| crystal | symmetry | case | theory | remark | result |
|---|---|---|---|---|---|
| beta-gallium(III) oxide | - | C on the O site, O site, CN = 3 (Ga), d$_{avg}$ = 1.91 Å, M = 0 μB (q = +4), 1 μB (q = +3), metastable at q = +4 | HISS | it has rearranged away from the named sites; one charge is never the lowest (negative U); an unsure charge correction; from an extrapolated curve; such barriers missed their lab check, and real ones can be far lower | classical barrier to electron trapping by the defect in charge state +4, from configuration-coordinate curves 0.14 eV |
| TiO$_{2}$ (rutile phase, 8-f.u. supercell, 1 Ti replaced with Ce) | - | stress-free, space group Cm | r2SCAN+rVV10 | not checked against measurements; its symmetry isn't settled | O contribution to the valence band maximum 0.98; normalized projection of the CBM onto Ce atoms 0.98 |
| Pca2₁ ZrO$_{2}$ with 12.5% Ga on cation sites, compensated by vacancies on 3.12% of O sites | - | cell and ions relaxed to zero stress, single Zr$_{28}$Ga$_{4}$O$_{62}$ SQS cell | r2SCAN+rVV10 | not checked against measurements; the polar phase is strongly distorted | computed VBM–CBM gap (counting any defect levels) 4.26 eV |
| 2H-molybdenum disulphide | P6$_{3}$/mmc, no. 194 | interstitial H atom adjacent to N on the S site, 2H polytype, at the measured lattice, charge 0, C3v symmetry, local vibrational mode: the 3rd highest of 5 | r2SCAN | - | deuterium isotopic shift Δν in the harmonic approximation (D substituted for the defect H) -17.9 1/cm; harmonic H/D frequency ratio with the defect's H replaced by D 1.030; harmonic ¹⁴N → ¹⁵N isotope shift for the defect N atom -16.8 1/cm |
| wurtzite GaN | P63mc | Sr on Ga's site, charge -1, no free-carrier scattering, 1e20 defects/cm³ | r2SCAN + T-matrix and Boltzmann transport | this method missed its lab check on dopants that give free carriers; the defect's scattering is probably a little low | average inverse phonon lifetime due to defects at 1 THz 0.32 ns⁻¹; average inverse phonon lifetime due to defects at 1.5 THz 2.1 ns⁻¹; average inverse phonon lifetime due to defects at 2 THz 13 ns⁻¹; average inverse phonon lifetime due to defects at 3 THz 240 ns⁻¹; average inverse phonon lifetime due to defects at 4 THz 68 ns⁻¹; average inverse phonon lifetime due to defects at 6 THz 43 ns⁻¹ |
| Si0.5Ge0.5(100)-(2×1), with one Cl on each dimer atom | - | etch step (*Ge)(*Si)SiCl2 → the surface without it + SiCl2(g) (SiCl2 leaving; once the site has reacted with 1 HCl), 1.22 nm² cell | transition-state theory on HSE06-D3(BJ)//r2SCAN+rVV10 | r2SCAN+rVV10 missed its lab check on barriers; a lower path may exist; includes the strain of a crowded layer; one random arrangement of the alloy; the products lie above the transition state; the saddle may be that of another motion | lg(k/s⁻¹) for passage over the barrier at 25 °C -24.5; lg(k/s⁻¹) for passage over the barrier at 250 °C -8.1; lg(k/s⁻¹) for passage over the barrier at 600 °C 0.7 |
| hole-induced peroxide defect (self-trapped holes, net charge +2) in amorphous In-Ga-Zn oxide of atomic ratio In:Ga:Zn = 5:1:6 | - | localized within a few Å of a VBM O site, initial d(O–Zn) = 1.87, 1.87, 1.93 Å, E$_{F}$ = E$_{CBM}$, vs. the pristine film | HISS | a learned potential made the glass; not checked against measurements, and a related check on crystals missed; one site in one model | charged-state formation energy (q = +2) 3.66 eV |
| gas-phase reaction CH3CH2OH + Si(NH2)(OSiH3)3 → NH3 + Si(OSiH3)3(OCH2CH3) | - | second reactant: a molecular model of an amino group on oxide; surface modeled: silicon oxynitride | r2SCAN-D4//ωB97X-D3(BJ) | not checked against measurements | 298 K reaction enthalpy -51.5 kJ/mol |
| hydrogenated amorphous silicon nitride (a-SiN:H, 20 at.% H, Si$_{44}$N$_{62}$H$_{26}$ supercell) | - | reaction Si-H + H2S → Si-SH + H2 of one molecule with one Si-H bond, a single 1.48 Å bond taken as typical, Si under attack has 1 Si–H and 3 Si–N bonds, leaving H is bonded to 1 Si | rev-vdW-DF2 on r2SCAN+rVV10 geometries | not checked against measurements; the glass is a bond-switching model | ΔE(free molecule + empty glass → pre-reaction complex) 0.59 eV |
| non-crystalline Ga-Zn oxide of metal composition Ga:Zn = 5:1 | - | Ga atom (neighbours O at 1.81, 1.82, 1.82 and 1.93 Å; nearest metal Ga at 2.87 Å; 3.09 Å from the defect) at an O vacancy holding one H (charge 0; as H on metal; the missing O was bonded to 2 Ga and 1 Zn; nearest metals Ga at 1.8 Å, Ga at 2.0 Å, Zn at 2.4 Å, Ga at 3.1 Å and Ga at 3.1 Å) | HSE06 on r2SCAN geometries | not checked against measurements; a learned potential made the glass; this method's Ga and In couplings were 30 to 70% too small in two measured radicals; the isotropic part lacks core polarization; this form is never the stable one in HSE06 | ⁶⁹Ga Fermi-contact hyperfine constant -34.4 MHz; smallest-magnitude principal component of the ⁶⁹Ga HFC tensor -33.4 MHz; ⁶⁹Ga hyperfine tensor eigenvalue of second-largest magnitude -34.2 MHz; principal ⁶⁹Ga HFCC (largest in magnitude) -35.6 MHz |
| W at the (11-21)[1-100] symmetric tilt grain boundary of hcp Ru | - | solute concentration at the boundary of 1 atom/0.84 nm² | r2SCAN | not checked against measurements; the host has moments that may be an artifact | E$_{seg}$^FS (substitutional site in bulk Ru → most stable site on either fracture surface, negative = bound) -0.29 eV |
| the reaction Rh(acac)(CO)2* → Rh(CO)2* + acac* on Rh(111) precovered with 23.5 B per nm² | - | 1.57 nm² cell, acac: acetylacetonate | optB88-vdW//rev-vdW-DF2 | the same calculation in rev-vdW-DF2 missed its lab check on clean surfaces' barriers; the surface itself rearranges; the layer has a lower arrangement that the search missed; the saddle has no imaginary mode on a rigid slab; the search may have missed a lower arrangement of the layer | forward activation barrier from the adsorbed reactant 1.93 eV |
| one Cu atom on free-standing 1L 1H-MoS$_{2}$ with a 21.8°-misoriented 5-7 tilt boundary with S-S bonds | - | - | rev-vdW-DF2 on r2SCAN+rVV10 geometries | not checked against measurements; leaving the opening costs more | through-sheet diffusion barrier from where the atom lands 0.27 eV |
| otherwise bare Si(001)-2×1 with one C atom in the nearest like top site that isn't bonded to the site | - | reaction H* + H* → H2(g) (recombinative desorption) at the two atoms of one dimer (Si-H and Si-H), in-plane supercell area 2.36 nm² | r2SCAN+rVV10 | not checked against measurements | reaction energy to the separated products 2.13 eV; pre-desorption reaction energy (to adsorbed products) 2.07 eV; desorption energy E$_{des}$ (gaseous product) 0.06 eV |
| non-crystalline Ga-Zn oxide of metal composition Ga:Zn = 2:1 | - | O atom (bonded to 1 Ga and 2 Zn at 1.82 to 1.96 Å), pristine structure from quench run 1 | r2SCAN | such values missed their lab check; a learned potential made the glass | ¹⁷O quadrupolar coupling constant C_Q -4.43 MHz; quadrupole asymmetry parameter η 0.89 |
| reaction of the silicon oxynitride model cluster Si(NH$_{2}$)$_{3}$-OSiH$_{3}$ with H$_{3}$PO$_{4}$ in water to break the Si–O bond | - | explicit solvation by 3 further H2O, 1 mol dm⁻³ etchant, by an associative mechanism | ωB97M-V/C-PCM//B3LYP-D4 | this method missed its lab check | Gibbs free energy of the reactant complex relative to the separated reactants at 25 °C -5.6 kJ/mol; Gibbs free energy of the first transition state (Si-O bond formation) relative to the separated reactants at 25 °C 10.7 kJ/mol; ΔG for forming the first intermediate, an adduct, from the separate reactants at 25 °C -22.4 kJ/mol; G(INT2, adduct) − G(separated reactants) at 25 °C 23.1 kJ/mol; ΔG(TS3, Si–O cleavage) vs. separated reactants at 25 °C 29.7 kJ/mol; G(product complex) − G(separated reactants) at 25 °C -0.8 kJ/mol |
| H-terminated Si(001)-(2×1) under −3.0% biaxial strain | - | reaction H* + H* → H2(g) (recombinative desorption) with one atom from each of two neighbouring top atoms that aren't dimerised (SiH-H and SiH-H), in-plane supercell area 2.22 nm² | rev-vdW-DF2//r2SCAN+rVV10 | r2SCAN+rVV10 missed its lab check on barriers; a lower path may exist | activation energy barrier (E$_{a}$) 2.54 eV; reverse activation barrier measured from the adsorbed final state 2.49 eV |
| gas-phase dissociative ionization e⁻ + Y(EtCp)3 → Y(EtCp)2 + EtCp⁺ + 2 e⁻ | - | - | PBE0-D3(BJ)//ωB97X-D3(BJ) | not checked against measurements; a ground state's spin is unsure | thermochemical onset at 0 K 11.72 eV |
| amorphous WO$_{3}$ with an OH density of 4.1 nm⁻², as a model of native W oxide | - | reaction O-H* + Hf(NEtMe)4 → O-Hf(NEtMe)3* + HNEtMe (Hf(NEtMe)4 = tetrakis(ethylmethylamido)hafnium), A = 1.46 nm², P = 10 Pa | transition-state theory on r2SCAN+rVV10 | this method missed its lab check on sticking probabilities; an upper limit; no saddle was found; one patch of a glass that a learned potential made | log10 of net reaction events per site per second at 150 °C, disregarding competing reactions 4.1; log10 of net reaction events per site per second at 250 °C, disregarding competing reactions 4.1; log10 of net reaction events per site per second at 350 °C, disregarding competing reactions 4.0; log10 of net reaction events per site per second at 450 °C, disregarding competing reactions 4.0 |
| pristine Co(0001) | - | surface Co atom (bonded to 9 Co, and to 2 C of the adsorbate; 0.1 Å above the adsorbate-free surface's top heavy atom) beside intact adsorbed aniline, surface coverage 1.19 nm⁻² | r2SCAN+rVV10 | - | minimum bond distance r$_{min}$(Co–Co) 2.43 Å; longest Co–Co bond length 2.59 Å; shortest Co–C bond length to the adsorbate 2.04 Å; longest Co–C bond length to the adsorbate 2.39 Å |
| isolated He⁰–Ti⁰ atom pair | - | different orbitals for different spins, lowest state found | scalar-relativistic PBE0 | unlike r2SCAN's | 2M_S at R = 0.3 Å 2; 2M_S at R = 0.35 Å 2; 2M_S at R = 1.1 Å 2; 2M_S at R = 1.2 Å 2 |
| reactant complex of the gas-phase reaction Si(CH3)3(N(CH3)2) + Si(OH)(OSiH3)3 → Si(OH)(CH3)3 + Si(OSiH3)3(N(CH3)2) | - | singlet; second reactant: a molecular model of a lone silanol; surface modeled: silica | ωB97X-D3(BJ) | - | d(Si–N) for the bond broken by the reaction 1.76 Å; silicon-nitrogen bond order from Mayer analysis for the bond that the reaction breaks 0.93; d(Si–O) for the bond broken by the reaction 1.61 Å; silicon-oxygen bond order from Mayer analysis for the bond that the reaction breaks 1.35; silicon–oxygen distance for the bond that the reaction forms 3.60 Å; Mayer bond order (MBO) of the Si–O bond created during the reaction 0.02 |
| bare Mo(110) | - | reaction Mo(PhEt)2 → C16H19Mo* + H* (by C-H scission; Mo(PhEt)2 = bis(ethylbenzene)molybdenum) at a full inhibitor layer of acetic acid (bound by AcOH → C2H3O* + O* + ½ H2; 3.9 per nm²), 1.54 nm² cell | r2SCAN+rVV10 | not checked against measurements | E$_{TS}$ − E(separated reactants) 1.55 eV; activation energy E$_{a}$ referenced to the adsorbed state 2.82 eV; ΔE$_{TS}$, inhibited minus uninhibited surface, each at its best site 5.07 eV; ΔE$_{r}$ for forming the adsorbed products from the non-interacting reactants 0.60 eV |
| amorphous In-Ga-Zn oxide (In:Ga:Zn = 3:1:1) | - | O atom (bonded to 2 In, 1 Ga and 1 Zn; 3.83 Å from the defect) at interstitial H (charge -1; as a hydroxyl; nearest metals In at 2.5 Å, Zn at 2.7 Å, In at 2.7 Å, In at 2.8 Å and Zn at 3.1 Å) | HSE06 on r2SCAN geometries | such values missed their lab check; a learned potential made the glass; it may ionize in a larger cell; metals trap two of the electrons, and in HSE06 such forms are almost never as stable as charge +1 | ¹⁷O quadrupolar coupling constant C_Q -2.22 MHz |